Calculated properties

Compound & System & Method & α minus β electron population on the first reactant's atoms \\
\hline
pre-reaction complex of the gas-phase ligand exchange WH2Br3 + AlH3 → WH3Br2 + AlH2Br & spin-1/2 state & ωB97X-D3(BJ) & 0.97 \\
transition state of the gas-phase abstraction TiCpCl3 + GeH3 → TiCpCl2 + GeH3Cl & on the S = 1/2 spin surface & ωB97X-D3(BJ) & 0.29 \\